DFT results

r²SCAN gives O vacancy with 2 added H atoms near the amorphous Al2O3/amorphous InGa3Zn2O8 interface (0.4 Å from interface 2 on the amorphous Al2O3 side) (remark: one site in one model; includes a wider rearrangement of the stack; a lower structure may be missing; the passivant doesn't stay bonded at the defect; an unsure charge correction; not checked against measurements) a H binding energy, positive when bound, referenced to 2 separate H_i 4.1 Å into a-Al2O3, E_F at the VBM of a-InGa3Zn2O8 of 0.03 eV, a binding energy (positive if bound) relative to 2 separate atoms of interstitial H 4.1 Å into the amorphous Al2O3, Fermi level at mid-gap of amorphous InGa3Zn2O8 of 0.03 eV and an E_b (positive = bound) vs. 2 isolated interstitial H atoms 4.1 Å into a-Al2O3, E_F at the CBM of a-InGa3Zn2O8 of 0.03 eV.